crystal & space group & system & theory & result \\
\hline
α-GaN & - & -2.4% uniaxial strain along [1-100] & GFN1-xTB (tight binding) & strain energy 3.465 meV atom⁻¹; uniaxial stress (+ tensile, − compressive) -3.551 GPa \\
ordered Mg0.5Zn0.5O & P-6m2 & -1.5% biaxial strain in the (10-10) plane & SevenNet-l3i5+D3(BJ) (machine-learned potential) & strain energy 2.440 meV atom⁻¹; average in-plane stress (tensile positive) -2.319 GPa \\